First-principles data

Pt6CuZn5 (Immm) was studied in r²SCAN, where its density of states at the Fermi level equals 0.23 per eV per atom.
V2WS6 (#12) was studied in r²SCAN+rVV10, where its density of states at the Fermi level equals 0.23 per eV per atom.